MgCd2ZnTe4 (Cm) / revPBE+D3(BJ) / electron effective mass m* 0.10 mₑ